Calculations on CdMnSeTe (R-3m) with LDA yield a V/N of 20.8 Å³/atom.